HSE06 predicts that monoclinic CoCsAsCl6 [C2] has a calculated minimum direct band gap of 3.73 eV.
HSE06 predicts that trigonal IrTlRbCl6 [P312] has a calculated minimum direct band gap of 0.76 eV.
r2SCAN+rVV10 predicts that orthorhombic Bi2AlCs3 [Ibam] has a calculated minimum direct band gap of 0.47 eV and a calculated band gap with SOC of 0.30 eV.
r²SCAN predicts that CaLaAlO4 [I4mm] has a calculated minimum direct band gap of 3.89 eV.
HSE06 predicts that LaZnSbO [R-3m] has a calculated minimum direct band gap of 0.96 eV, a calculated band gap with SOC of 0.64 eV and a calculated direct band gap with SOC of 0.73 eV.
HSE06 gives rhombohedral CaSnC2O6 [R-3] a calculated minimum direct band gap of 4.85 eV, a calculated band gap with SOC of 4.76 eV and a calculated direct band gap with SOC of 4.80 eV.
HSE06 predicts that triclinic C10H12CdCl2CuN4O7 [P-1] has a calculated minimum direct band gap of 3.57 eV.
HSE06 predicts that monoclinic OsAgNa2Cl8 [P2/m] has a calculated minimum direct band gap of 0.43 eV.